DFT results

formula; space group; system; theory; result; experiment
cubic tantalum nickel osmium silicide Ta6Ni8Os8Si7; Fm-3m; nonmagnetic calculation; DFT-r2SCAN; "ρ_calc 13.82 g/cm³; cohesion energy 6.65 eV per atom; electronic density of states at the Fermi level N(EF) 1.21 per eV per atom"; -
SrEuS2; R-3m; -; DFT-r2SCAN; "ρ_calc 4.74 g/cm³; decomposition energy (negative if stable) 13 meV/atom; cohesion energy 4.92 eV per atom; electronic density of states at the Fermi level N(EF) 0.22 per eV per atom"; -
orthorhombic intermetallic TiMnFe; Cmcm; -; DFT-PBE; "ρ_calc 7.04 g/cm³; decomposition energy (negative if stable) 19 meV/atom; cohesion energy 4.97 eV per atom; electronic density of states at the Fermi level N(EF) 1.31 per eV per atom"; -
monoclinic rubidium manganese fluoride RbMnF4; C2/m; -; DFT-PBE; "ρ_calc 3.03 g/cm³; cohesion energy 4.15 eV per atom"; -
full-Heusler Ir2MnAl; -; -; DFT-r2SCAN; "ρ_calc 14.11 g/cm³; decomposition energy (negative if stable) 18 meV/atom; cohesion energy 6.02 eV per atom; electronic density of states at the Fermi level N(EF) 0.44 per eV per atom"; -
cubic magnesium cobalt oxide MgCoO2; Fd-3m; -; r2SCAN+U; "ρ_calc 5.04 g/cm³; decomposition energy (negative if stable) 7 meV/atom"; -
trigonal K2Al2Sb2O7; P-3m1; -; DFT-r2SCAN; "ρ_calc 3.64 g/cm³; decomposition energy (negative if stable) -44 meV/atom; cohesion energy 4.94 eV per atom"; -
triclinic BGGS (BaGa2GeS6); P1; -; r2SCAN+rVV10; "ρ_calc 3.90 g/cm³; decomposition energy (negative if stable) -20 meV/atom; cohesion energy 4.21 eV per atom"; BaGa2GeS6 (trigonal, R3): density 3.902 g/cm³ (calculated from lattice parameters, X-ray)
tetragonal thallium niobate (TlNbO3); I4_1md; -; DFT-r2SCAN; "ρ_calc 7.52 g/cm³; decomposition energy (negative if stable) -33 meV/atom; cohesion energy 5.73 eV per atom"; -
rhombohedral cesium strontium silicide Cs2Sr3Si8; R-3m; -; DFT-r2SCAN; "ρ_calc 2.58 g/cm³; decomposition energy (negative if stable) 75 meV/atom; cohesion energy 3.66 eV per atom"; -
cubic intermetallic AcPtAl; P2_13; -; DFT-r2SCAN; "ρ_calc 9.68 g/cm³; decomposition energy (negative if stable) -47 meV/atom; cohesion energy 5.38 eV per atom; electronic density of states at the Fermi level N(EF) 0.33 per eV per atom"; -
monoclinic sodium chromium rhenium oxide Na2CrReO6; P2_1/c; -; r2SCAN+U; "ρ_calc 5.93 g/cm³; decomposition energy (negative if stable) 57 meV/atom"; -